Simulation summary

According to r2SCAN+D3, RTP (rubidium titanyl phosphate) has an isotropic modulus of rigidity of 56.7 GPa, an effective isotropic Young modulus Y of 141 GPa, an isotropic Poisson's ratio of 0.245, an elastic constant C11 of 172 GPa, an elastic constant C12 of 45.1 GPa and an elastic constant C13 of 50.7 GPa.
According to PBE0, monoclinic lithium azide (LiN3) (C2/m, No. 12) has an isotropic modulus of rigidity of 13.7 GPa, an effective isotropic Young modulus Y of 36.2 GPa, an isotropic Poisson's ratio of 0.326, an elastic constant C11 of 62.8 GPa, an elastic constant C12 of 20.6 GPa and an elastic constant C13 of 11.5 GPa.